First-principles data

With PBEsol ΔSCF on r²SCAN+rVV10 geometries, we obtain for an O atom (in C3H8AlO2; bonded to C and Al; accepting 2 H bonds from O) of the adsorbed product of the step O-AlMe(OiPr)* + H2O → O-Al(OH)(OiPr)* + CH4 (earlier: AlMe2(OiPr) monomer binds at O-H and loses Me as CH4) on hydroxylated hexagonal La2O3(0001), with 10.0 OH per nm² (coverage 0.83 per nm²) (remark: not checked against measurements; one of several forms of this termination; the surface is metastable, as it has a lower form; the product may have lower forms; a little less sure, as it converged slowly) a core-level O 1s binding-energy shift (relative to O bonded to C and Al in gaseous AlMe2(OiPr)) of -1.67 eV. Calculations on an O atom (bonded to 3 Al at 1.79 to 1.99 Å; 2.6 Å from the defect's centre; 1.6 Å into the amorphous Al2O3 from the interface at the N face (000-1) of GaN) at interstitial H (charge -1; 3.2 Å into the amorphous Al2O3 from the interface at the N face (000-1) of GaN) in a stack of Al2O3/GaN(0001) interface with r²SCAN ΔSCF on HSE06 geometries (remark: atoms' shifts narrowly missed their lab check; one small model of the interface; the glass has partly ordered; includes a wider rearrangement of the stack) yield a core-level O 1s binding-energy shift (relative to the same atom without the defect) of -0.81 eV. Calculations on an O atom (in O4Ru; bonded to Ru) of reacted RuO4 (split into O3Ru (on Ga and N) and O (on Ga)) on GaN(10-10) (clean surface) (areal coverage of 1.01 per square nanometer) with HSE06 ΔSCF on r²SCAN+rVV10 geometries (remark: not checked against measurements; other products may be lower; less sure, as electrons probably drifted into a level that the hole pulls down) yield a core-level O 1s binding-energy shift (relative to O bonded to Ru in gaseous RuO4) of -3.87 eV. With HSE06 ΔSCF, we obtain for an O atom (bonded to 2 Si at 1.61 to 1.65 Å with an angle of 134°; 3.4 Å from the defect's centre; 1.3 Å into the amorphous SiO2 from the interface) at a Ge dangling bond (backed by two Si and one Ge) (charge -1; 0.7 Å into the Si0.5Ge0.5 from the interface) in a stack of SiO2 on fully relaxed (001) Si0.5Ge0.5 (remark: atoms' shifts narrowly missed their lab check; one small model of the interface; the alloy is an ordered stand-in) a core-level O 1s binding-energy shift (relative to the same atom without the defect) of -0.77 eV. Calculations on an O atom (bonded to 1 H at 0.98 Å and 2 Al at 1.77 to 1.81 Å; bonded to the added H; 4.9 Å into the amorphous Al2O3 from the interface at the Ga face (0001) of Al0.25Ga0.75N) at interstitial H (charge +1; 4.9 Å into the amorphous Al2O3 from the interface at the N face (000-1) of Al0.25Ga0.75N) in a stack of Al2O3 on Al0.25Ga0.75N(0001) with r²SCAN ΔSCF on HSE06 geometries (remark: atoms' shifts narrowly missed their lab check; one small model of the interface; the glass has partly ordered) yield a core-level O 1s binding-energy shift (relative to the same atom without the defect) of 3.12 eV. With PBEsol ΔSCF on HSE06 geometries, we obtain for an O atom (bonded to 1 H at 0.96 Å, 1 Zn at 2.11 Å and 2 In at 2.16 to 2.25 Å; bonded to the added H; 2.1 Å into the amorphous InGaZnO4 from the interface) at a Ga vacancy with added 3 H (charge 0; 3.0 Å into the amorphous InGaZnO4 from the interface) in a stack of a-SiO2/a-InGaZnO4 stack (remark: atoms' shifts narrowly missed their lab check; one small model of the interface; includes a wider rearrangement of the stack; an unsure alignment; atoms move off their sites) a core-level O 1s binding-energy shift (relative to the same atom without the defect) of 1.65 eV, an initial-state part of the O 1s shift (relative to the same atom without the defect) of 0.88 eV and a final-state (screening) part of the O 1s shift (relative to the same atom without the defect) of 0.77 eV. Calculations on an O atom (neighbours Ga at 1.78 Å (which has 5 O), Ga at 1.78 Å (4 O); 3.88 Å from the defect) at an O vacancy (charge 0; the missing O was bonded to 2 In and 2 Ga; nearest metals Ga at 1.0 Å, Ga at 2.2 Å, In at 2.2 Å, In at 2.8 Å and Ga at 3.2 Å) in amorphous In-Ga oxide (In:Ga = 1:5) with LAK ΔSCF on r²SCAN geometries (remark: not checked against measurements; a learned potential made the glass) yield a core-level O 1s binding-energy shift (relative to its element's mean in the defect-free film) of -0.76 eV. Calculations on an O atom (bonded to 2 Hf at 2.06 to 2.59 Å and 2 Zr at 2.07 to 2.15 Å; 2.8 Å from the defect's centre; 2.9 Å into the orthorhombic Hf0.5Zr0.5O2 from the interface) at an O vacancy (charge +1; spin moment 1 μB; 4.5 Å into the orthorhombic Hf0.5Zr0.5O2 from the interface) in a stack of o-phase Hf0.5Zr0.5O2(100) on an amorphous SiO2 layer with HSE06 ΔSCF (remark: atoms' shifts narrowly missed their lab check; one small model of the interface; the alloy is an ordered stand-in; the mean of any spin-split line) yield a core-level O 1s binding-energy shift (relative to the same atom without the defect) of 0.23 eV. Calculations on a Ge-for-Y substitution paired with H in an interstitial position (Ge_Y–H_i) in cubic Y2O3 (charge +2, on the Y site with 6 O at 2.25 to 2.33 Å, atom: O with 1 H at 0.99 Å, 3 Y at 2.28 to 2.33 Å and 1 O at 2.61 Å, 1.0 Å from the defect) with HSE06 ΔSCF on r²SCAN geometries (remark: such values missed their lab check) yield a core-level O 1s binding-energy shift (relative to the perfect crystal) of 2.65 eV. Calculations on a Ba-for-Hf substitution paired with a Ba-for-Hf substitution (Ba_Hf–Ba_Hf) in baddeleyite-type HfO2 (charge 0, on the O site with 3 Hf at 2.04 to 2.14 Å, atom: O with 1 O at 1.46 Å, 2 Hf at 2.04 to 2.64 Å and 2 Ba at 2.59 to 2.65 Å, part of the defect) with r²SCAN ΔSCF (remark: such values missed their lab check) yield a core-level O 1s binding-energy shift (relative to the mean over O's sites in the perfect crystal) of 2.41 eV, an initial-state part of the O 1s shift (relative to the mean over O's sites in the perfect crystal) of 2.29 eV and a final-state (screening) part of the O 1s shift (relative to the mean over O's sites in the perfect crystal) of 0.12 eV. With HSE06 ΔSCF, we obtain for an O atom (bonded to 3 Hf at 2.03 to 2.24 Å; 2.5 Å from the defect's centre; 3.3 Å into the amorphous HfO2 from the interface) at an O vacancy (charge 0; 1.9 Å into the amorphous HfO2 from the interface) in a stack of a-HfO2/a-InGaZnO4 stack (remark: atoms' shifts narrowly missed their lab check; one small model of the interface; includes a wider rearrangement of the stack; atoms move off their sites; the carrier is trapped on other atoms nearby) a core-level O 1s binding-energy shift (relative to the same atom without the defect) of 0.37 eV. Calculations on an O atom (bonded to C, and to Ta of the surface; one of 4 alike) of intact adsorbed dicobalt hexacarbonyl tert-butylacetylene on bare cubic TaN(100), distorted (coverage 0.65 per nm²) with RPBE ΔSCF on r²SCAN+rVV10 geometries (remark: not checked against measurements; the thin slab distorts; the surface is metastable, as it has a lower form; a lower magnetic state wasn't used; partly dissociated, with a bond stretched by over 18%; the slab is probably too thin, so it may be 0.4 eV off) yield a core-level O 1s binding-energy shift (relative to O bonded to C in gaseous CCTBA, after adding the adsorbate-free surface's work function) of -4.17 eV. With HSE06 ΔSCF on r²SCAN geometries, we obtain for an O atom (neighbours Ga at 1.84 Å (which has 4 O), Ga at 1.85 Å (4 O), Zn at 2.06 Å (5 O); H at 2.27 Å; 2.27 Å from the defect) at an O vacancy with one H 2.9 Å away (charge -1; as H on metal; the missing O was bonded to 3 In; the metals nearest to the vacant site are In at 1.9 Å, In at 1.9 Å, In at 2.0 Å, Zn at 2.9 Å and Ga at 3.5 Å) in amorphous InGaZnO4 (cooled at 3 K/ps) (remark: not checked against measurements; a learned potential made the glass; metals trap two of the electrons, and in HSE06 such forms are almost never as stable as charge +1; includes a lasting rearrangement of the glass; without the cell's charged background, about 0.2 eV higher per unit of positive charge) a core-level O 1s binding-energy shift (relative to its element's mean in the defect-free film) of -0.09 eV. Calculations on an O atom (in C12H9Co2O6; bonded to C; O-C 1.17 Å; one of 4 alike) of reacted dicobalt hexacarbonyl tert-butylacetylene (split into C12H9Co2O6 (on Pt) and H (on Pt)) on bare Pt(111) surface (areal coverage of 0.94 per square nanometer) with RPBE ΔSCF on r²SCAN+rVV10 geometries (remark: not checked against measurements; other products may be lower) yield a core-level O 1s binding-energy shift (relative to O bonded to C in gaseous CCTBA, after adding the adsorbate-free surface's work function) of -2.77 eV. Calculations on an O atom (bonded to O and 3 Ti of the surface) of adsorbed atomic O on hydroxylated (001) face of anatase-phase TiO2 bearing 4.7 terminal OH groups per square nanometer (areal coverage of 0.78 per square nanometer) with HSE06 ΔSCF on r²SCAN+rVV10 geometries (remark: not checked against measurements; the real surface's full reconstruction is left out; a bond of the surface opens; less sure, as electrons probably drifted into a level that the hole pulls down) yield a core-level O 1s binding-energy shift (relative to O bonded to 2 H in gaseous H2O) of -1.41 eV. Calculations on an O atom (neighbours Ga at 1.94 Å (which has 5 O), Zn at 2.09 Å (4 O), In at 2.23 Å (6 O), In at 2.38 Å (6 O)) in amorphous 1:2:1 indium-gallium-zinc oxide (sample 7, generated by quenching, no defect introduced) with r²SCAN ΔSCF (remark: not checked against measurements; a learned potential made the glass) yield a core-level O 1s binding-energy shift (relative to its element's mean in the defect-free film) of -0.72 eV.